Simulation summary

According to r2SCAN+rVV10, tetragonal K3ZnCl5 (I4/mcm, No. 140) has a cell volume per atom of 26.6 A^3/atom.
According to r2SCAN meta-GGA, tetragonal CuGaAl4 (I41/amd, No. 141) has a cell volume per atom of 17.0 A^3/atom.
According to r2SCAN+U, La2CoHfO6 (P21/c) has a cell volume per atom of 13.3 A^3/atom.
At the r2SCAN meta-GGA level, tetragonal CaPt4Sb2 (P42/mnm, No. 136) shows a cell volume per atom of 19.6 A^3/atom.
According to r2SCAN+U, triclinic Fe6OF11 (P1, No. 1) has a cell volume per atom of 12.0 A^3/atom.
According to r2SCAN meta-GGA, tetragonal Co4Zn (I4/m, No. 87) has a cell volume per atom of 11.2 A^3/atom.
At the r2SCAN+rVV10 level, tetragonal Ba2SrPt4Sb3 (P-4m2, No. 115) shows a cell volume per atom of 25.1 A^3/atom.
According to r2SCAN+U, tetragonal Ce3BiO4 (P4/mmm, No. 123) has a cell volume per atom of 19.4 A^3/atom.
At the r2SCAN meta-GGA level, Ni2RuInC (P4/mmm) shows a cell volume per atom of 12.1 A^3/atom.
According to r2SCAN+rVV10, orthorhombic Ra2SrCl6 (Immm, No. 71) has a cell volume per atom of 32.5 A^3/atom.
According to r2SCAN meta-GGA, orthorhombic ZrIrPdCu (Pmmm, No. 47) has a cell volume per atom of 15.2 A^3/atom.
According to r2SCAN+rVV10, triclinic C24H16N8O12 (P-1, No. 2) has a cell volume per atom of 10.0 A^3/atom.